First-principles data

gaseous TaClBr3⁻ (triplet, anion of: tribromochlorotantalum) was studied in ωB97X-D3(BJ), where its energy of zero-point vibrations equals 0.081 eV, its harmonic frequency of the softest vibrational mode equals 27 cm⁻¹ and its highest harmonic vibrational frequency equals 344 cm⁻¹.
gaseous Al(dmap)Cl2 (10 Pa in 100 Pa of N2, dmap: 1-dimethylamino-2-propoxide) was studied in unimolecular rate theory on CCSD(T)//PBE0-D3(BJ) (remark: the same calculation in ωB97M-V missed its lab check on main-group rates), where its decadic logarithm of the overall unimolecular decomposition rate by single-step reactions, in s⁻¹, at 100 °C equals -23.8, its decadic logarithm of the overall unimolecular decomposition rate by single-step reactions, in s⁻¹, at 200 °C equals -15.1, its decadic logarithm of the overall unimolecular decomposition rate by single-step reactions, in s⁻¹, at 300 °C equals -10.0, its decadic logarithm of the overall unimolecular decomposition rate by single-step reactions, in s⁻¹, at 400 °C equals -6.0 and its onset temperature of one-step unimolecular decomposition, criterion k_tot = 0.01 s⁻¹ equals 530 °C.
Within rev-vdW-DF2, an adsorbed Au monomer on TiN(111) precovered with one monolayer of O in the positions of the next N atoms (remark: the same calculation in r2SCAN+rVV10 missed its lab check on barriers; the adatom is metastable, as it's lower once it enters or rearranges the surface; an idealized termination) is found to have an Ea for hopping along the fast-diffusion direction of 0.134 eV.
the reaction CpH* → (Cp)* + H* on Sc/Si-terminated ScSi(010) (axes c < a < b) was studied in optB88-vdW//rev-vdW-DF2 (remark: not checked against measurements), where its reaction energy with each species adsorbed separately equals -1.03 eV.
Within r²SCAN+rVV10//rev-vdW-DF2, the reaction CH3OH* → CH2OH* + H* on Si-terminated C54-TiSi2(111) (remark: not checked against measurements) is found to have a reaction energy with each species adsorbed separately of 0.19 eV.
Within PBEsol, the band of the antisymmetric C-H stretch of CH3 bonded to C (5 modes per cell) at the reacting site after the step N-H* + Hf(NEtMe)4 → N-Hf(NEtMe)3* + HNEtMe on α-cristobalite SiO₂(101) with a surface NH₂ density of 4.9 nm⁻² (1.6 nm² cell) (remark: not checked against measurements; one of several forms of this termination; the product may have lower forms; rough, from few k-points) is found to have an infrared band strength per cell, summed over the two in-plane axes of 100 km/mol.
the homogeneous gas-phase protolytic reaction between MoO₂Br₂ and HCl producing MoO₂BrCl and HBr was studied in transition-state theory with Eckart tunneling on ωB97M-V//ωB97X-D3(BJ) (remark: this method missed its lab check on rates), where its common logarithm of the limiting high-pressure reaction probability per collision at 100 °C equals -12.6, its common logarithm of the limiting high-pressure reaction probability per collision at 200 °C equals -10.8, its common logarithm of the limiting high-pressure reaction probability per collision at 300 °C equals -9.6 and its common logarithm of the limiting high-pressure reaction probability per collision at 400 °C equals -8.7.
Within optB88-vdW//rev-vdW-DF2, the surface step RhF₆* + H* → RhF₅* + HF* on the (111) face of rhodium (remark: this method puts whole depositions too far uphill) is found to have a reaction energy with each species adsorbed separately of -0.96 eV.
Within r²SCAN + spin-orbit coupling + Boltzmann transport with a constant mean free path, LaNi₂Si (space group R3̄m) (r2SCAN structure) (remark: not checked against measurements) is found to have a three-axis average of the transverse orbital MR at a field-mean free path product of 100 T nm of 1.0 %, a three-axis average of the transverse orbital MR at a field-mean free path product of 1000 T nm of 24 %, an orbital contribution to the longitudinal magnetoresistance at Bλ = 100 T nm, averaged over x, y and z of 0.50 % and an orbital contribution to the longitudinal magnetoresistance at Bλ = 1000 T nm, averaged over x, y and z of 14 %.
An O atom (bonded to 3 In and 1 Ga; 3.79 Å from the defect) at interstitial H (charge -1; as H on metal; nearest metals Zn at 1.9 Å, In at 1.9 Å, In at 2.1 Å, In at 3.2 Å and In at 3.3 Å) in amorphous InGaZnO_x (In/Ga/Zn molar ratio 2/2/1) was studied in LAK on r²SCAN geometries (remark: such values missed their lab check; a learned potential made the glass; usually not the lowest form at this charge), where its ¹⁷O NMR quadrupolar coupling parameter C_Q equals -2.63 MHz.
N on O's site in amorphous In-Zn oxide (In:Zn = 1:3) (at an O site originally bonded to Zn at 2.02 Å, In at 2.11 Å, In at 2.11 Å, In at 2.45 Å) was studied in HISS (remark: a learned potential made the glass; not checked against measurements, and a related check on crystals missed; a single hole may be bound too weakly; one site in one model), where its correlation energy U equals 0.64 eV.
Within HSE06-D3(BJ)//r²SCAN+rVV10, the reaction N-H* + HfCp2Me2 → N-Hf(C5H5)2Me* + CH4 (HfCp2Me2 = bis(cyclopentadienyl)dimethylhafnium) at a full inhibitor layer of acetic acid (bound by AcOH + NH2* → C2H3O2* + NH3; 4.3 per nm²) on a-Si₃N₄ with an areal density of 4.3 per nm² for NH₂ and 4.3 per nm² for NH (1.16 nm² cell) (remark: not checked against measurements; from a constrained structure, not a true saddle; its edge-sharing tetrahedra may be unusually reactive; one patch of a glass that a learned potential made; the slab has a lower form) is found to have a transition-state energy relative to the separated reactants of 1.10 eV, a reaction barrier from the adsorbed state of 2.00 eV and a change in transition-state energy on inhibition, inhibited minus uninhibited, most favourable site on each surface of 1.16 eV.